Simulation summary

We ran transition-state theory on optB88-vdW//r²SCAN+rVV10 on the reaction O-H* + MoF6 → O-MoF5* + HF (with that O pulled off the surface) on hydroxylated monoclinic HfO2(-111) surface with 2.3 terminal and 2.3 bridging OH groups per nm² (supercell area 1.31 nm², p_gas = 10 Pa) (remark: r2SCAN+rVV10 missed its lab check on sticking probabilities; a lower path may exist; includes a rearrangement of the surface; the adsorbed and transition states count from slightly different forms of the surface; the adsorbed molecule has a nearly broken bond; with estimated vibrations) and found that its Arrhenius parameter Ea for the rate constant from the adsorbed state at 250 °C is 0.58 eV and its log10 of the first-order rate constant for reaction of the adsorbed species, in s⁻¹, at 250 °C is 7.6.
When the reaction O-H* + MoCl5 → O-MoCl4* + HCl at a full inhibitor layer of bis(dimethylamino)dimethylsilane (bound by SiMe2(NMe2)2 + H* → SiC4H12N* + C2H7N; 2.0 per nm²), less one molecule per cell, on amorphous MoO3, OH coverage 4.1 nm⁻² (native MoOx model) (supercell area 1.46 nm², p_gas = 10 Pa) is calculated with transition-state theory on HSE06-D3(BJ)//r²SCAN+rVV10 (remark: not checked against measurements; from a constrained structure, not a true saddle; one patch of a glass that a learned potential made; the reference layer relaxed to a lower form; the top may be a constrained point on the way into the layer; with estimated vibrations), the Arrhenius parameter Ea for the rate constant from the adsorbed state at 400 °C is 0.51 eV, the log10 of the first-order rate constant for reaction of the adsorbed species, in s⁻¹, at 400 °C is 9.4, the decadic logarithm of the reverse reaction rate constant, k in s⁻¹, at 400 °C is 8.6 and the lg of the reactive collision probability at the surface at 400 °C is 0.0.
We ran transition-state theory on optB88-vdW//r²SCAN+rVV10 on the reaction RuO4 → RuO3* + O* at a full inhibitor layer of butyl(dimethylamino)dimethylsilane (bound by SiMe2(nBu)(NMe2) → SiC8H20N* + ½ H2; 1.3 per nm²), less one molecule per cell, on pristine Cu(111) (supercell area 1.48 nm², p_gas = 10 Pa) (remark: not checked against measurements; with estimated vibrations) and found that its Arrhenius parameter Ea for the rate constant from the adsorbed state at 250 °C is 0.82 eV, its log10 of the first-order rate constant for reaction of the adsorbed species, in s⁻¹, at 250 °C is 5.3, its decadic logarithm of the reverse reaction rate constant, k in s⁻¹, at 250 °C is 9.0 and its log10 of forward reaction events per site per second at 250 °C, disregarding the reverse reaction is 4.2.
When the reaction MoO2Cl2 → MoO2Cl* + Cl* at a full inhibitor layer of (dimethylamino)trimethylsilane (bound by SiMe3(NMe2) → SiC3H9* + C2H6N*; 1.2 per nm²) on W(110)-(2×1)-O (0.5 ML, threefold hollow sites) (supercell area 1.70 nm², p_gas = 10 Pa) is calculated with transition-state theory on optB88-vdW//r²SCAN+rVV10 (remark: not checked against measurements; an unconfirmed saddle; with estimated vibrations), the Arrhenius parameter Ea for the rate constant from the adsorbed state at 400 °C is 0.23 eV, the log10 of the first-order rate constant for reaction of the adsorbed species, in s⁻¹, at 400 °C is 11.5, the decadic logarithm of the reverse reaction rate constant, k in s⁻¹, at 400 °C is 10.4 and the log10 of forward reaction events per site per second at 400 °C, disregarding the reverse reaction is 4.2.
We ran transition-state theory on HSE06-D3(BJ)//r²SCAN+rVV10 on the reaction O-H* + Ru(tmm)(CO)3 → O-Ru(CO)3(tmm·H)* (Ru(tmm)(CO)3 = tricarbonyl(trimethylenemethane)ruthenium) at a full inhibitor layer of 1,3-diisopropylimidazol-2-ylidene (bound by IiPr + H* → C9H17N2*; 0.7 per nm²) on amorphous SiO2 surface bearing 4.1 OH groups per nm² (supercell area 1.45 nm², p_gas = 10 Pa) (remark: not checked against measurements; one patch of a glass that a learned potential made; the slab has a lower form; with estimated vibrations) and found that its Arrhenius parameter Ea for the rate constant from the adsorbed state at 250 °C is 1.08 eV, its log10 of the first-order rate constant for reaction of the adsorbed species, in s⁻¹, at 250 °C is 2.3, its decadic logarithm of the reverse reaction rate constant, k in s⁻¹, at 250 °C is 2.6 and its log10 of forward reaction events per site per second at 250 °C, disregarding the reverse reaction is -5.4.
We ran transition-state theory on r²SCAN+rVV10 on the reaction [CH3O]* + Ru(tmm)(CO)3 → [CH3O]Ru(tmm)(CO)2* + CO (Ru(tmm)(CO)3 = tricarbonyl(trimethylenemethane)ruthenium) at a full inhibitor layer of trimethoxy(phenyl)silane (bound by SiPh(OMe)3 → SiC8H11O2* + CH3O*; 1.1 per nm²) on clean (100) surface of TiN (supercell area 1.78 nm², p_gas = 10 Pa) (remark: not checked against measurements; from a constrained structure, not a true saddle; with estimated vibrations) and found that its Arrhenius parameter Ea for the rate constant from the adsorbed state at 250 °C is 1.90 eV, its log10 of the frequency factor for reaction of the adsorbed molecule in s⁻¹ at 250 °C is 13.1, its log10 of the first-order rate constant for reaction of the adsorbed species, in s⁻¹, at 250 °C is -5.2, its decadic logarithm of the reverse reaction rate constant, k in s⁻¹, at 250 °C is 2.9 and its lg of the reactive collision probability at the surface at 250 °C is -16.5.
When the reaction [C2H3O2]* + Ru(acac)2(CO)2 → [C2H3O2]Ru(acac)2(CO)* + CO (Ru(acac)2(CO)2 = bis(acetylacetonato)dicarbonylruthenium) at a full inhibitor layer of acetic acid (bound by AcOH → C2H3O2* + ½ H2; 7.6 per nm²) on pristine Ru(0001) (supercell area 1.57 nm², p_gas = 10 Pa) is calculated with transition-state theory on rev-vdW-DF2//r²SCAN+rVV10 (remark: not checked against measurements; a higher saddle may lie on the way; from a constrained structure, not a true saddle; with estimated vibrations), the Arrhenius parameter Ea for the rate constant from the adsorbed state at 250 °C is 2.71 eV, the log10 of the first-order rate constant for reaction of the adsorbed species, in s⁻¹, at 250 °C is -14.7, the decadic logarithm of the reverse reaction rate constant, k in s⁻¹, at 250 °C is 1.4 and the lg of the reactive collision probability at the surface at 250 °C is -30.3.
When the reaction MoH(MeCp)(CO)(NO)* + H2 → MoH2(CO)(NO)* + MeCpH on Si(100)-(2×1), with one H on each dimer atom, carrying the product of Mo(MeCp)(CO)2(NO) → Mo(MeCp)(CO)(NO)* + CO (supercell area 1.18 nm², p_gas = 10 Pa) is calculated with transition-state theory on optB88-vdW//r²SCAN+rVV10 (remark: not checked against measurements; a lower path may exist), the Arrhenius parameter Ea for the rate constant from the adsorbed state at 250 °C is 1.43 eV, the log10 of the first-order rate constant for reaction of the adsorbed species, in s⁻¹, at 250 °C is -4.7 and the log10 of forward reaction events per site per second at 250 °C, disregarding the reverse reaction is -11.3.
We ran transition-state theory on optB88-vdW//r²SCAN+rVV10 on the reaction Ru(PhEt)(Et-chd) → Ru(Et-chd)* + PhEt* (Ru(PhEt)(Et-chd) = (1-ethyl-1,4-cyclohexadiene)(ethylbenzene)ruthenium) on pristine Co(0001) (supercell area 1.47 nm², p_gas = 10 Pa) (remark: r2SCAN+rVV10 missed its lab check on sticking probabilities; from a constrained structure, not a true saddle; the adsorbed molecule has a nearly broken bond; with estimated vibrations) and found that its Arrhenius parameter Ea for the rate constant from the adsorbed state at 250 °C is 0.23 eV and its log10 of the first-order rate constant for reaction of the adsorbed species, in s⁻¹, at 250 °C is 12.5.
We ran transition-state theory on rev-vdW-DF2//r²SCAN+rVV10 on the reaction Ru(EtCp)2 → Ru(EtCp)* + EtCp* (Ru(EtCp)2 = bis(ethylcyclopentadienyl)ruthenium) on NiSi(010) without adsorbates, in the Pnma convention that takes b as the shortest axis (supercell area 1.13 nm², p_gas = 10 Pa) (remark: this method missed its lab check on sticking probabilities; a higher saddle may lie on the way; crowded by its periodic images; the adsorbed molecule has a nearly broken bond; the slab has a lower form) and found that its Arrhenius parameter Ea for the rate constant from the adsorbed state at 250 °C is 0.46 eV and its log10 of the first-order rate constant for reaction of the adsorbed species, in s⁻¹, at 250 °C is 8.9.
When the reaction [C4H10O3P]H* + Hf(NMe2)4 → [C4H10O3P]Hf(NMe2)3* + HNMe2 (Hf(NMe2)4 = tetrakis(dimethylamido)hafnium) at a full inhibitor layer of butylphosphonic acid (bound by BuPO3H2 + OH* → PC4H10O3* + H2O; 4.5 per nm²), less one molecule per cell, on hydroxylated monoclinic ZrO2(-111), with 4.5 bridging OH per nm² (1.33 nm² cell, gas at 10 Pa) is calculated with transition-state theory on optB88-vdW//r²SCAN+rVV10 (remark: not checked against measurements; the reference layer relaxed to a lower form; the top may be a constrained point on the way into the layer; with estimated vibrations), the Arrhenius parameter Ea for the rate constant from the adsorbed state at 250 °C is 0.12 eV, the log10 of the first-order rate constant for reaction of the adsorbed species, in s⁻¹, at 250 °C is 10.0 and the lg of the reactive collision probability at the surface at 250 °C is -0.1.
When the reaction N-H* + HfCl4 → N-HfCl3* + HCl at a full inhibitor layer of pinacolborane (bound by HBpin + H* → BC6H12O2* + H2; 1.7 per nm²), less one molecule per cell, on a-Si3N4 slab terminated by NH2 (4.3 nm⁻²) and NH (4.3 nm⁻²) (supercell area 1.16 nm², p_gas = 10 Pa) is calculated with transition-state theory on optB88-vdW//r²SCAN+rVV10 (remark: not checked against measurements; its edge-sharing tetrahedra may be unusually reactive; one patch of a glass that a learned potential made; the slab has a lower form; with estimated vibrations), the Arrhenius parameter Ea for the rate constant from the adsorbed state at 250 °C is 0.83 eV, the log10 of the first-order rate constant for reaction of the adsorbed species, in s⁻¹, at 250 °C is 5.1, the decadic logarithm of the reverse reaction rate constant, k in s⁻¹, at 250 °C is 10.9, the Arrhenius activation energy for desorption of the gaseous product at 250 °C is 0.55 eV, the lg(k_des/s⁻¹) for gaseous product desorption, T = 250 °C is 10.5 and the lg of the reactive collision probability at the surface at 250 °C is 0.0.
When the reaction Hf(NMe2)4 → C8H23HfN4* + H* (by C-H scission, on the surface's metal atoms; Hf(NMe2)4 = tetrakis(dimethylamido)hafnium) at a full inhibitor layer of aniline (bound by aniline → C6H6N* + ½ H2; 3.9 per nm²), less one molecule per cell, on Mo(110)-(2×1)-O (0.5 ML, threefold hollow sites) (supercell area 1.82 nm², p_gas = 10 Pa) is calculated with transition-state theory on optB88-vdW//r²SCAN+rVV10 (remark: not checked against measurements; with estimated vibrations), the Arrhenius parameter Ea for the rate constant from the adsorbed state at 250 °C is 0.58 eV, the log10 of the first-order rate constant for reaction of the adsorbed species, in s⁻¹, at 250 °C is 2.2, the decadic logarithm of the reverse reaction rate constant, k in s⁻¹, at 250 °C is 10.0 and the lg of the reactive collision probability at the surface at 250 °C is -7.2.
We ran transition-state theory on r²SCAN+rVV10 on the reaction [C4H9S]* + Hf(NMe2)4 → NMe2* + [C4H9S]Hf(NMe2)3 (Hf(NMe2)4 = tetrakis(dimethylamido)hafnium) at a full inhibitor layer of butanethiol (bound by BuSH + OH* → C4H9S* + H2O; 5.5 per nm²) on hydroxylated wurtzite ZnO(0001), with 5.6 bridging OH per nm² (1.44 nm² cell, gas at 10 Pa) (remark: not checked against measurements; from a constrained structure, not a true saddle; the polar slab has an unscreened field; with estimated vibrations) and found that its Arrhenius parameter Ea for the rate constant from the adsorbed state at 250 °C is 6.51 eV, its log10 of the frequency factor for reaction of the adsorbed molecule in s⁻¹ at 250 °C is 7.7, its log10 of the first-order rate constant for reaction of the adsorbed species, in s⁻¹, at 250 °C is -55.1 and its lg of the reactive collision probability at the surface at 250 °C is -69.8.
When the reaction [C4H9S]* + MoO2Cl2 → Cl* + [C4H9S]MoO2Cl at a full inhibitor layer of butanethiol (bound by BuSH → C4H9S* + ½ H2; 7.0 per nm²), less one molecule per cell, on pristine Rh(111) (supercell area 0.99 nm², p_gas = 10 Pa) is calculated with transition-state theory on rev-vdW-DF2//r²SCAN+rVV10 (remark: not checked against measurements; from a constrained structure, not a true saddle; its electronic state is in doubt; r2SCAN+rVV10's magnetism here may be an artefact; the reference layer relaxed to a lower form; the top may be a constrained point on the way into the layer; with estimated vibrations), the Arrhenius parameter Ea for the rate constant from the adsorbed state at 400 °C is 1.91 eV, the log10 of the first-order rate constant for reaction of the adsorbed species, in s⁻¹, at 400 °C is -1.7, the decadic logarithm of the reverse reaction rate constant, k in s⁻¹, at 400 °C is 12.3 and the lg of the reactive collision probability at the surface at 400 °C is -14.6.
When the reaction Co(C5H5)* + H2 → CoH* + CpH on Cu2O(100) with 5.6 bridging OH per nm² (a model of copper's native oxide), carrying the product of O-H* + CoCp2 → O-Co(C5H5)* + CpH (1.43 nm² cell, gas at 10 Pa) is calculated with transition-state theory on HSE06-D3(BJ)//r²SCAN+rVV10 (remark: not checked against measurements; a bond of the adsorbed molecule is much longer than in the gas; a spin crossing wasn't calculated; the precursor's own reaction is doubtful), the Arrhenius parameter Ea for the rate constant from the adsorbed state at 250 °C is 0.79 eV and the log10 of the first-order rate constant for reaction of the adsorbed species, in s⁻¹, at 250 °C is 5.1.